Computed values

According to r²SCAN, Ba2FeN2 (C2/m) has a ΔEf of -0.65 eV/atom.